Computed values

We ran r2SCAN on the (111) surface of ScIr3B in Pm-3m and found that its E_surf is 2.20 J/m².
We ran LDA against the same mixture on NaVO2(OH)2 in Fdd2 (compare: mixture) and found that its LDA decomposition energy (compound minus competing-phase mixture) is 8 meV/atom.